Calculated properties

With r2SCAN+rVV10, we obtain for the silver hafnium telluride Ag₃HfTe₄ (No. 215) a gravimetric O₂ uptake in the first step of 1.6 %. With r²SCAN, we obtain for PtAsP (No. 198) a gravimetric O₂ uptake in the first step of 10.6 %.